Simulation summary

Formula & Space group & System & Method & Remark & Result & expt. \\
\hline
MgZnSe$_2$ & #156 & F atom occupying a Se lattice site (FSe), on the 1b lattice site, (x, y, z) = (1/3, 2/3, 0.13) & r²SCAN+rVV10 with HSE06 band edges & - & (1+/1-) thermodynamic transition level above the valence band edge 2.46 eV; (1+/1-) thermodynamic transition level below the conduction band edge 0.31 eV & - \\
W$_{0.381}$Mo$_{0.619}$S$_2$ & #194 & random solid solution & HSE06 & - & theoretical band gap E$_g$ 1.50 eV & - \\
NaVO$_2$F$_2$ & #4 & O-on-F antisite (O$_{\mathrm{F}}$), Wyckoff position 2a at (0.12, 1.0, 0.89), chemical potentials most favourable to the defect & r²SCAN with HSE06 band edges & - & formation energy at the VBM for charge state +3 -1.78 eV; formation energy at the VBM for charge state +2 -1.39 eV; formation energy at the VBM for charge state +1 -0.52 eV; formation energy at the VBM for charge state 0 1.91 eV; formation energy at the VBM for charge state -1 3.48 eV & - \\
Gd2S3-type yttrium(III) oxide & - & interstitial Y (Y$_{\mathrm{i}}$) & r²SCAN with HSE06 band edges & further charges may be stable & number of singly occupied orbitals in the +3 charge state 0.00; number of singly occupied orbitals in the +2 charge state 1 & - \\
PdGeF$_6$ (10$\bar{1}$1) surface & #148 & a half-occupied layer of Pd termination above F & r2SCAN & - & surface formation energy 0.67 J/m^2 & - \\
GeSi7 & P-43m & (111) surface, ending in GeSi3 over 4 Si & r2SCAN & - & work function 4.62 eV & - \\
alpha-strontium metasilicate & - & Si–Sr antisite pair, charge: 0 & r2SCAN & ends as another defect, in which an exchanged atom lies far from the site that it was given & formation energy of a pair of neighbouring anti-site defects 7.18 eV & - \\
α-cuprous aluminum chloride & - & Cl monovacancy (VCl) & r²SCAN with HSE06 band edges & - & zero-phonon line (ZPL) for electron capture at q = 0 2.47 eV; structural relaxation energy after a defect of charge 0 captures an electron 0.91 eV; avg. phonon energy (e⁻ capture at q = 0) 35 meV; classical electron capture barrier ΔE$_b$ (initial charge 0) 0.67 eV; luminescence band maximum for radiative capture of an electron by the defect with charge 0 1.56 eV; photoluminescence linewidth at room temperature for recombination of a conduction-band electron with the defect in charge state 0 0.55 eV & - \\
orthorhombic yttrium tungstate & - & H in an interstitial position (H$_{\mathrm{i}}$) & r²SCAN with HSE06 band edges & - & zero-phonon energy for hole capture at a centre of charge -1 4.16 eV; structural relaxation energy after a defect of charge -1 captures a hole 2.39 eV; PL band maximum ħω_max for radiative capture of a VBM hole in charge state -1 1.77 eV; emission linewidth at room temperature for hole capture by the -1 charge state 0.91 eV & - \\
HgZn$_3$Te$_4$ & #31 & Zn monovacancy (VZn), Wyckoff position 2a at (0, 0.83, 0.5), chemical potentials most favourable to the defect & r²SCAN+rVV10 with HSE06 band edges & - & formation energy for E$_F$ in the middle of the band gap 0.35 eV & - \\
olivine-type Mg$_2$SiSe$_4$ (121) surface & - & Se termination above 2 Se & r2SCAN & - & outward displacement of the outermost Se atoms relative to the slab centre -0.15 Å & - \\
La$_3$YO$_6$ & #148 & F atom occupying an O lattice site (FO), 18f site at (0.03, 0.21, 0.41) & r²SCAN with HSE06 band edges & - & emission linewidth at room temperature for hole capture by the 0 charge state 0.63 eV & - \\
Ca3Al2P4 & C2/c & Ni on Al's site & HSE06 & - & (1+/0) thermodynamic transition level above the valence band edge 0.05 eV; (1+/0) thermodynamic transition level below the conduction band edge 1.87 eV; (0/1-) thermodynamic transition level above the valence band edge 0.20 eV; (0/1-) thermodynamic transition level below the conduction band edge 1.73 eV; (1-/2-) thermodynamic transition level above the valence band edge 1.20 eV; (1-/2-) thermodynamic transition level below the conduction band edge 0.73 eV & - \\
Mo$_3$Se$_3$Te & #148 & random solid solution & r2SCAN & - & V/N 23.3 Å³/atom & - \\
pentamagnesium digallide (010) surface & #72 & Mg termination above Ga & r2SCAN & - & outward displacement of the outermost Mg atoms relative to the slab centre -0.20 Å & - \\
hexagonal lanthanum(III) oxide & #164 & Zn diffusing interstitially, charge state 0 & r2SCAN & - & barrier to migration along the (0 0 1) plane 0.92 eV; upper-bound estimate of the three-dimensional migration energy barrier 1.98 eV & - \\
CaF2-type nickel disilicide & - & neutral Si monovacancy (VSi), silicon chemical potential at its upper limit & r2SCAN & - & formation energy E$_f$ 0.28 eV & - \\
sodium ditellurite & #15 & Mg atom occupying a Na lattice site (MgNa), 8f (0.05, 0.02, 0.41), growth conditions giving the lowest defect formation energy & r²SCAN with HSE06 band edges & - & formation energy for E$_F$ in the middle of the band gap 0.84 eV & - \\
C20H20CdN2O8 & P-1 & - & HSE06 & - & theoretical 1L band gap 2.83 eV & - \\
C15 YFe$_2$ & #227 & - & r2SCAN & - & site-resolved magnetic moment (Y) -0.56 μ_B; site-resolved magnetic moment (Fe) 2.58 μ_B & ordered moment 1.77 μB (MgCu2 type, for Fe) \\
hexagonal TbPdAl (11$\bar{2}$1) surface & - & 2 Pd termination above 2 Tb & r2SCAN & - & work function 3.52 eV & - \\
Bi$_{14}$O$_{16}$(SeO$_4$)$_5$ & #5 & H in an interstitial position (H$_{\mathrm{i}}$) & r²SCAN with HSE06 band edges & - & zero-phonon line (ZPL) for electron capture at q = 0 2.15 eV; structural relaxation energy after a defect of charge 0 captures an electron 1.38 eV; avg. phonon energy (e⁻ capture at q = 0) 54 meV; S (Huang–Rhys, lower bound) for e⁻ capture at q = 0 25.4; classical electron capture barrier ΔE$_b$ (initial charge 0) 0.11 eV; luminescence band maximum for radiative capture of an electron by the defect with charge 0 0.77 eV & - \\
SrP$_2$ & #14 & As atom occupying a P lattice site (AsP), Wyckoff site 4e at 0.43, 0.6, 0.28, growth conditions giving the lowest defect formation energy & r²SCAN with HSE06 band edges & - & formation energy for E$_F$ in the middle of the band gap 0.13 eV & - \\
Ta5S8 & P63/mmc & (0001) surface, ending in Ta over 4 S & r2SCAN & - & work function 4.04 eV & - \\